Calculated properties

DD-PBE0 on HSE06 geometries run on 2H-AlN, Ti–H defect pair (Ti(Al)–H(i)), charge -2, spin 1, about Cs symmetry, nucleus: Al with 4 N at 1.84 to 1.93 Å, 3.04 Å from the atom with the most spin, mean of 2 alike (remark: the isotropic part lacks core polarization) finished: isotropic hyperfine parameter a for ²⁷Al = -1.86 MHz, ²⁷Al anisotropic hyperfine constant b (A∥ = a + 2b) = 0.96 MHz
DD-PBE0 on HSE06 geometries run on α-Al2O3, Hf–Zr defect pair (Hf(Al)–Zr(Al)), charge +1, spin 1/2, about C3 symmetry, nucleus: Al with 6 O at 1.81 to 1.99 Å, 2.93 Å from the atom with the most spin, mean of 3 alike (remark: the isotropic part lacks core polarization) finished: isotropic hyperfine parameter a for ²⁷Al = 3.26 MHz, ²⁷Al anisotropic hyperfine constant b (A∥ = a + 2b) = 0.43 MHz